Calculated properties

formula	symmetry	case	functional	remark	result
BaMnAu2	P4/mmm	(110) surface, 9.7 Å film	PBEsol	-	mean distance to the nearest neighbour 2.862 Å; distance between the film's outermost nuclei 8.415 Å; shortest distance between two atoms 2.642 Å
In2Al5PAs6	P1	neutral As vacancy (site 4 of 6), 28-atom cell	r²SCAN	doubtful	net spin moment of the cell 0.333 μB; largest spin moment on one atom 0.028 μB